Simulation summary

With GGA-PBEsol, we obtain for LaRu₂GeP [I4mm, No. 107] a density of states within about 0.2 eV of the Fermi level of 0.450 states/eV per atom.
Calculations on Mg4Pt3AuGa2 [C2] with r²SCAN yield a density of states within about 0.2 eV of the Fermi level of 0.304 states/eV per atom.